Computed values

crystal  space group  system  functional  remark  surface energy [J/m2]  lab value
Al$_2$O$_3$  C2/c  (010) surface plane, 8.6 Å thick film  r2SCAN  -  1.81  Al2O3 (phase not stated): mean surface energy = 0.905 J/m² (polycrystal)
Nb$_2$FePd  P4/mmm  (110) surface plane, 4.0 Å thick film  MACE-MPA-0 (machine-learned potential)  -  1.90  -
Pd4Au4Bi  I4/mmm  (110) surface, 12.3 Å film  PBEsol  -  1.36  -
LaIr4B4  P42/n  (001) surface, 4.0 Å film  MACE-MPA-0 (machine-learned potential)  -  1.84  -
In$_3$AsSSe$_2$  Pmn2$_1$  (100) surface plane, 8.2 Å thick film  PBEsol  -  0.35  -
Ag4CuIn  P3m1  (11-20) surface, 8.8 Å film  PBEsol  -  0.86  -
MgZnO$_2$  Pmc2$_1$  (010) surface plane, 5.6 Å thick film  WC  doubtful: it includes the strain energy of another functional's geometry  1.39  -
SrZn2  P6/mmm  (10-11) surface, 14.2 Å film  HSE06  doubtful: it includes the strain energy of another functional's geometry  0.57  -
Sc$_2$Zn  I4/mmm  (100) surface plane, 6.5 Å thick film  HISS  doubtful: it includes the strain energy of another functional's geometry  1.44  -
ZnMoN$_2$  P6$_3$/mmc  (11$\bar{2}$0) surface plane, 7.2 Å thick film  HISS  doubtful: it includes the strain energy of another functional's geometry  2.78  -
TaCo$_3$  P6$_3$/mmc  (0001) surface plane, 10.3 Å thick film  PBEsol  -  2.92  -
La$_3$Rh$_2$In$_3$  P$\bar{6}$2m  (10$\bar{1}$0) surface plane, 6.6 Å thick film  PBEsol  -  0.98  -
InGa2B2Sb5  R3m  (11-20) surface, 6.1 Å film  r2SCAN  -  0.34  -
La$_6$AlTe$_2$  P$\bar{6}$2m  (10$\bar{1}$0) surface plane, 14.9 Å thick film  HSE06  doubtful: it includes the strain energy of another functional's geometry  0.58  -
BaCu$_2$Al  Pmmn  (010) surface plane, 13.9 Å thick film  vdW-DF2  -  0.79  -
Na$_4$InBr$_5$  I4/m  (001) surface plane, 12.2 Å thick film  SevenNet-l3i5 (machine-learned potential)  -  0.07  -
CrP$_4$  C2/c  (001) surface plane, 5.3 Å thick film  vdW-DF2  doubtful: it includes the strain energy of another functional's geometry  0.64  -
Fe$_3$Co$_3$Ni  I4mm  (110) surface plane, 3.5 Å thick film  r2SCAN+rVV10  doubtful: it includes the strain energy of another functional's geometry  2.75  -
Fe6Pt5Ni  Immm  (001) surface, 5.6 Å film  PET-OMat-S (machine-learned potential)  -  2.12  -
CdZn$_3$S$_2$Se$_2$  Cm  (010) surface plane, 5.9 Å thick film  LDA  doubtful: it includes the strain energy of another functional's geometry  0.65  -
Co$_2$NiAg  P4mm  (110) surface plane, 3.7 Å thick film  PBEsol  -  2.02  -
RbAlO$_2$  I$\bar{4}$2d  (110) surface plane, 4.0 Å thick film  HSE06  -  1.12  -
Ca$_3$Al$_2$O$_6$  I4/mmm  (101) surface plane, 7.2 Å thick film  WC  doubtful: it includes the strain energy of another functional's geometry  1.09  -
TiMo$_3$  Fm$\bar{3}$m  (110) surface plane, 8.8 Å thick film  HSE06  doubtful: it includes the strain energy of another functional's geometry  2.82  -